- ZrBa3F10 (Cmcm), temperature: 50: Boltzmann equation in r²SCAN BTE-calculated mean phonon thermal conductivity κ_ph at 50 K using the r²SCAN functional 3.97 W m⁻¹ K⁻¹, minimum over directions of the lattice thermal conductivity κ_l at 50 K from r2SCAN Boltzmann transport 3.16 W m⁻¹ K⁻¹, κ_ph anisotropy ratio (max/min, 50 K, r2SCAN-BTE) 1.41, mean fractional phonon linewidth at T = 50 K from r²SCAN Boltzmann transport calculations 0.93 %, relative coherence contribution to the lattice thermal conductivity at 50 K (BTE, r2SCAN) 2.05 %